{"compound": "ordered In0.25Ga0.25Al0.5N", "space_group": "#111", "system": "uniaxially strained by +2% along [100]", "method": "HSE06@PBE", "theoretical VBM–CBM gap [eV]": 2.84}
{"compound": "As1 Bi1 Cu4 Li2 O8", "space_group": "#99", "system": "using the Li2Pd4BiAsO8 cell parameters", "method": "PW91", "theoretical VBM–CBM gap [eV]": 0.00}
{"compound": "ordered Sn0.25Ge0.75O2", "space_group": "#12", "system": "under biaxial strain of +1% in the (001) plane, other dimensions fixed", "method": "PBE0@PBE", "theoretical VBM–CBM gap [eV]": 3.06}
{"compound": "SiGeO4", "space_group": "P21", "system": "+3% biaxial strain in the (001) plane, other dimensions held", "method": "HSE06", "theoretical VBM–CBM gap [eV]": 6.05}
{"compound": "Ge1 S4 Sb2", "system": "nanosheet, biaxially strained in plane by +0.5%", "method": "RPBE", "remark": "doubtful: so small a gap may close between the k-points", "theoretical VBM–CBM gap [eV]": 0.10}
{"compound": "thortveitite-type In2Si2O7", "system": "using the Y2Si2O7 cell parameters", "method": "PBEsol", "theoretical VBM–CBM gap [eV]": 2.15}
{"compound": "Pb1 S2 Zn1", "space_group": "#186", "system": "using the PbZnSe2 cell parameters", "method": "HSE06@PBE", "theoretical VBM–CBM gap [eV]": 1.84}
{"compound": "ordered In0.75Al0.25P0.5Sb0.5", "space_group": "#160", "system": "uniaxially strained by -0.5% along [11-20]", "method": "PBEsol", "theoretical VBM–CBM gap [eV]": 0.00}